- WMoS3Se, two-dimensional crystal, uniaxial strain εyy = -1%, y in-plane and ⊥ shortest lattice vector: GFN1-xTB (tight binding) strain-induced change in total energy 0.903 meV/atom, in-plane uniaxial stress (+ tensile, − compressive) -0.962 N/m
- SnGe4S3Te2 in No. 160, +1.6% (0001) biaxial strain: DFT (PBEsol) strain-induced change in total energy 3.447 meV/atom, ⟨σ∥⟩ (tension positive) 1.557 GPa
- Mn3Ge in Pm-3m, +1.5% shear strain between [001] and [110]: r2SCAN meta-GGA (remark: doubtful) strain-induced change in total energy 1.276 meV/atom, shearing stress (τ) 1.584 GPa
- In2Ga3P5 (indium gallium phosphide) in No. 44, -0.8% (100) biaxial strain: MACE-MPA-0 (machine-learned potential) strain-induced change in total energy 1.364 meV/atom, ⟨σ∥⟩ (tension positive) -1.180 GPa
- MgCdGe (magnesium cadmium germanide) in No. 216, [111] axis strained uniaxially by +1.5%: MS0 strain-induced change in total energy 0.852 meV/atom, uniaxial stress (+ tensile, − compressive) 0.943 GPa
- Zr4Pt4SnGeSi2 in No. 6, [001] axis strained uniaxially by -2.4%: PET-OMAD-S (machine-learned potential) strain-induced change in total energy 5.871 meV/atom, uniaxial stress (+ tensile, − compressive) -4.054 GPa
- Pd2Pb in P63/mmc, -1% biaxial strain in the (0001) plane: SevenNet-l3i5 (machine-learned potential) strain-induced change in total energy 2.401 meV/atom, ⟨σ∥⟩ (tension positive) -2.119 GPa
- Au-In-Sn compound Au9InSn2 in No. 187, +1.5% (0001) biaxial strain: DFT (PBEsol) (remark: doubtful) strain-induced change in total energy 0.514 meV/atom
- AlGaTe2 (aluminum gallium telluride) in No. 8, +3% (001) biaxial strain, out-of-plane dimension fixed: SevenNet-l3i5+D3(BJ) (machine-learned potential) strain-induced change in total energy 15.57 meV/atom, ⟨σ∥⟩ (tension positive) 2.566 GPa
- SrPb5Te6 (strontium lead telluride) in No. 12, -1.5% (001) biaxial strain: MACE-MPA-0 (machine-learned potential) strain-induced change in total energy 2.633 meV/atom, ⟨σ∥⟩ (tension positive) -0.788 GPa
- RbAu2PSe4 in No. 23, +0.75% (001) biaxial strain: PET-MAD-S 1.6 (machine-learned potential) strain-induced change in total energy 0.506 meV/atom, ⟨σ∥⟩ (tension positive) 0.369 GPa
- Ru-Al compound RuAl2 in No. 139, -1.5% (100) biaxial strain: DFT (PBEsol) strain-induced change in total energy 6.754 meV/atom, ⟨σ∥⟩ (tension positive) -5.230 GPa
- In6AlSb7 (indium aluminum antimonide) in No. 160, +2% strain along the [0001] axis, no transverse cell relaxation: DFT (PBEsol) strain-induced change in total energy 3.385 meV/atom, uniaxial stress (+ tensile, − compressive) 1.586 GPa
- Cu-Ni-Sn compound Cu2Ni3Sn2 in No. 8, +4.5% [100]/[010] shear strain: PET-OMat-S (machine-learned potential) strain-induced change in total energy 2.245 meV/atom, shearing stress (τ) 1.019 GPa
- AgSbSe in No. 62, [001] axis strained uniaxially by +0.8%: r2SCAN meta-GGA strain-induced change in total energy 0.147 meV/atom, uniaxial stress (+ tensile, − compressive) 0.199 GPa
- Ni-Cu-Zn compound Ni3Cu2Zn3 in No. 71, +3% (001) biaxial strain, out-of-plane dimension fixed: PET-OMat-S (machine-learned potential) strain-induced change in total energy 21.61 meV/atom, ⟨σ∥⟩ (tension positive) 8.822 GPa